Ir$_2$Mo$_2$Si$_3$Ge (space group P4mm, #99) by PET-OMat-S (machine-learned potential) (remark: without LO-TO splitting) => ω$_{max}$(Γ) 323 1/cm